First-principles data

## rhombohedral SSb4Te2 (R-3m), neutral Sb on the Te site, 28-atom cell
r2SCAN+D3(BJ) results
mean outward shift of the defect site's first shell of neighbours: -0.124 Å
largest shift of a host atom: 0.162 Å

## WMo3S3Te5 (Pm), neutral S vacancy (site 2 of 3), 24-atom cell
r2SCAN+rVV10 results
mean outward shift of the defect site's first shell of neighbours: -0.072 Å
largest shift of a host atom: 0.126 Å

## monoclinic AlNbO7Sc2 (Cm), neutral Nb on the Sc site, 33-atom cell
HSE06 results
mean outward shift of the defect site's first shell of neighbours: 0.020 Å
largest shift of a host atom: 0.147 Å

## trigonal Bi2CuY6 (P31m), neutral Bi on the Y site (11-fold site), 27-atom cell
r²SCAN results
mean outward shift of the defect site's first shell of neighbours: 0.012 Å
largest shift of a host atom: 0.614 Å

## trigonal ordered In0.875Ga0.125Se0.75S0.25 (P3m1), neutral S vacancy (site 2 of 2), 48-atom cell
r2SCAN+D3(BJ) results
mean outward shift of the defect site's first shell of neighbours: -0.340 Å
largest shift of a host atom: 0.341 Å

## orthorhombic Ga2In9Sn (Pmmm), neutral In vacancy (site 6 of 6), 24-atom cell
r²SCAN results
mean outward shift of the defect site's first shell of neighbours: -0.121 Å
largest shift of a host atom: 0.653 Å

## cubic CaH6IrNa (F-43m), neutral Ir vacancy, 72-atom cell
r²SCAN results
mean outward shift of the defect site's first shell of neighbours: -0.602 Å
largest shift of a host atom: 0.602 Å

## CaAuZn2Ge (I4mm), neutral Ca-on-Au antisite, 25-atom cell
r²SCAN results
mean outward shift of the defect site's first shell of neighbours: 0.334 Å
largest shift of a host atom: 0.539 Å

## hexagonal AuC2Nb4Zn (P-6m2), neutral Nb vacancy (site 2 of 2), 32-atom cell
r²SCAN results
mean outward shift of the defect site's first shell of neighbours: 0.079 Å
largest shift of a host atom: 0.122 Å

## TiNb15 (Pm-3m), neutral Nb vacancy (site 4 of 4), 32-atom cell
r²SCAN results
mean outward shift of the defect site's first shell of neighbours: -0.155 Å
largest shift of a host atom: 0.294 Å

## monoclinic Ge6Ni5Ti5 (Pm), neutral Ti on the Ni site (site 4 of 4), 32-atom cell
r²SCAN results
mean outward shift of the defect site's first shell of neighbours: 0.110 Å
largest shift of a host atom: 0.141 Å

## monoclinic ordered Sn0.0625Ge0.75Si0.1875 (Pm), neutral Si vacancy (site 1 of 3), 32-atom cell
r²SCAN results
mean outward shift of the defect site's first shell of neighbours: -0.009 Å
largest shift of a host atom: 0.373 Å

## triclinic MgPd8Pt2 (P-1), neutral Pd vacancy (site 4 of 4), 33-atom cell
r²SCAN results
mean outward shift of the defect site's first shell of neighbours: -0.042 Å
largest shift of a host atom: 0.080 Å

## tetragonal AlMg3Pd12 (P4/mmm), neutral Mg vacancy (site 1 of 2), 32-atom cell
r²SCAN results
mean outward shift of the defect site's first shell of neighbours: -0.045 Å
largest shift of a host atom: 0.104 Å

## trigonal AgIn5Y3 (P31m), neutral In vacancy (9-fold site), 27-atom cell
r²SCAN results
mean outward shift of the defect site's first shell of neighbours: -0.099 Å
largest shift of a host atom: 0.193 Å

## tetragonal AuNiPt4 (P4/mmm), neutral Pt vacancy (next to 4 Ni and 8 Pt), 24-atom cell
r²SCAN results
mean outward shift of the defect site's first shell of neighbours: -0.037 Å
largest shift of a host atom: 0.061 Å

## triclinic Mo3Se4TaTe4 (P1), neutral Te on the Se site (site 2 of 4), 24-atom cell
r2SCAN+rVV10 results
mean outward shift of the defect site's first shell of neighbours: 0.117 Å
largest shift of a host atom: 0.127 Å

## triclinic KSb2Se4 (P-1), neutral Sb vacancy (3-fold site), 28-atom cell
PBEsol results
mean outward shift of the defect site's first shell of neighbours: -0.285 Å
largest shift of a host atom: 0.889 Å

## monoclinic BiGe2SbSe5 (Cm), neutral Bi on the Sb site, 36-atom cell
r²SCAN results
mean outward shift of the defect site's first shell of neighbours: 0.038 Å
largest shift of a host atom: 0.065 Å

## monoclinic ordered In0.2Ga0.8As0.2Sb0.8 (Cm), neutral Ga vacancy (next to 1 As and 3 Sb), 30-atom cell
r²SCAN results
mean outward shift of the defect site's first shell of neighbours: -0.287 Å
largest shift of a host atom: 0.314 Å

## orthorhombic Mo2NbSe8W (Imm2), neutral Mo on the Se site (site 4 of 4), 24-atom cell
r2SCAN+rVV10 results
mean outward shift of the defect site's first shell of neighbours: -0.028 Å
largest shift of a host atom: 0.264 Å

## rhombohedral Fe3Ni (R-3m), neutral Fe vacancy, 32-atom cell
r²SCAN results
mean outward shift of the defect site's first shell of neighbours: -0.076 Å
largest shift of a host atom: 0.098 Å

## rhombohedral C3Ta3W (R3m), neutral Ta vacancy (site 2 of 3), 28-atom cell
r²SCAN results
mean outward shift of the defect site's first shell of neighbours: 0.019 Å
largest shift of a host atom: 0.156 Å

## tetragonal LaRhSi3 (I4mm), neutral La vacancy, 25-atom cell
r²SCAN results
mean outward shift of the defect site's first shell of neighbours: -0.066 Å
largest shift of a host atom: 0.137 Å